Ti<sub>4</sub>AlAg<sub>3</sub> [I4/mmm, No. 139] was studied in r²SCAN, where its formation enthalpy equals 0.0 eV atom⁻¹.